Simulation summary

formula, symmetry, theory, average spacing between adjacent layers [Å]
SnSSe, P21/m, PBE+D3(BJ), 5.918